First-principles data

Calculations on the reaction HfBr4* → Hf vacancy + HfBr4(g) at a top Hf atom (originally bonded to 6 F) on non-crystalline HfF4 (1.39 nm² cell) with r2SCAN+rVV10 (remark: not checked against measurements; a state may be metastable; one site of one small amorphous model) yield an energy change on desorption of the etch product of 1.94 eV. With CCSD(T)//ωB97X-D3(BJ), we obtain for the gas-phase conversion of Al(CH3)3 to Al(SiCl3)(CH3)2 via silylation by SiHCl3 with release of CH4 (remark: not checked against measurements) an enthalpy of activation at 298 K (singlet pathway, from separated reactants) of 125.3 kJ/mol. Calculations on the reaction C4H10O3P* → C4H10O2P* + O* at a full inhibitor layer of butylphosphonic acid (bound by BuPO3H2 → PC4H10O3* + ½ H2; 5.9 per nm²) on bare molybdenum(110) (1.54 nm² cell) with transition-state theory on optB88-vdW//r2SCAN+rVV10 (remark: r2SCAN+rVV10 missed its lab check on layers' densities and losses; a structure isn't fully relaxed; faster ways of decomposing weren't searched; other bonds change too; the product can fall back, so it assumes a further step that takes 1 s; the products may lie far above their lowest places) yield a common logarithm of the net per-site reaction rate in s⁻¹ at 150 °C, competition from other reactions ignored of -3.7, a common logarithm of the net per-site reaction rate in s⁻¹ at 250 °C, competition from other reactions ignored of -1.3, a common logarithm of the net per-site reaction rate in s⁻¹ at 350 °C, competition from other reactions ignored of -1.0 and a common logarithm of the net per-site reaction rate in s⁻¹ at 450 °C, competition from other reactions ignored of -0.9. With LDA, we obtain for Ca/Ti co-substituted wurtzite GaN with cation-site fractions of 16.7% Ca and 16.7% Ti (stress-free, one quasi-random Ga32Ca8Ti8N48 cell, single domain) (remark: not checked against measurements) an elastic constant C11 of 264 GPa, an elastic constant C12 of 133 GPa, an elastic constant C13 of 115 GPa, an elastic constant C33 of 241 GPa and an elastic constant C44 of 67 GPa.